Calculated properties

DFT (LDA) run on hexagonal NbSi2(11-20) surface, 4.0 Å slab finished: density of states N(E) averaged over approximately E_F ± 0.2 eV = 0.629 states/eV per atom